DFT results

Formula, Space group, Case, Method, Result
(100)-oriented tetragonal Mn6ZnGeN2 surface, "P4/mmm, #123", -, r²SCAN, γ_surf 1.15 J m⁻²
rhombohedral Sr2BN2Br, "R-3m, #166", -, AFQMC on cohesion (against r²SCAN), auxiliary-field quantum Monte Carlo correction to the cohesive energy -0.06 eV per atom
monoclinic Ca10Si3O12(SO4)3F2, "Pm, #6", -, diffusion Monte Carlo on cohesion (with LDA's fixed nodes), DMC atomization energy per atom 5.61 eV per atom
CePd2GaSi, P4/nmm, (112) surface, r²SCAN, γ_surf 1.20 J m⁻²